When a free-standing (110) film of 8 cation layers cut from monoclinic (P21/c) Hf0.5Zr0.5O2 (Hf and Zr in alternate planes, with 1 HF taken up on each face per 38 Å² cell) is calculated with r²SCAN on r²SCAN+rVV10 geometries (remark: not checked against measurements; sensitive to the arrangement of H), the magnitude of the difference between its faces' vacuum levels is 0.08 eV.
We ran PBEsol on r²SCAN+rVV10 geometries on a free-standing (110) thin film of cubic zinc blende GaN (space group F-43m), 10 cation layers thick (orientation referred to a 4.5 Å × 4.5 Å × 4.5 Å cell, 2×2 periodic cell, after adsorption of 6 H2O per 57 Å² on each face) (remark: not checked against measurements; some molecules are loosely bound and turn easily; sensitive to the arrangement of H) and found that its magnitude of the difference between its faces' vacuum levels is 0.01 eV.
We ran r²SCAN+rVV10 on a freestanding (111)-oriented cubic fluorite CeO2 (Fm-3m) film 5 cation layers thick (NH groups replacing surface oxygen one for one, 3 per 51 Å² on each face) (remark: not checked against measurements; sensitive to the arrangement of H) and found that its magnitude of the difference between its faces' vacuum levels is 0.00 eV and its change in ionisation energy from the bare film (from the bulk band edge, mean of both faces) is -0.89 eV.
We ran r²SCAN on r²SCAN+rVV10 geometries on a free-standing (0001) film of 4 cation layers cut from hexagonal (P-3m1) La2O3 ((2×2) cell, 3 × NH substituting O on each face per 53 Å² cell, indexed on a 3.9 × 3.9 × 6.1 Å cell) (remark: not checked against measurements; sensitive to the arrangement of H) and found that its magnitude of the difference between its faces' vacuum levels is 0.00 eV.